Computed values

an O vacancy with added N near the interface of amorphous Al2O3 on monolayer WSe2, 1.7 Å into the amorphous Al2O3 from interface 1 by HISS (remark: one site in one model; one charge is only metastable; the same calculation in HSE06 missed its lab check) → (+1/0) charge transition level above the VBM of monolayer WSe2 -0.26 eV, (0/-1) charge transition level above the VBM of monolayer WSe2 -0.12 eV